DFT results

When AgPd2Sc2 in C2/c is calculated with DFT-r2SCAN, the ε″ (interband, 0.5 eV) is 64, the ε″ (interband, 0.75 eV) is 49, the ε″ (interband, 1 eV) is 34, the ε″ (interband, 1.25 eV) is 24, the ε″ (interband, 1.5 eV) is 19 and the ε″ (interband, 2 eV) is 13.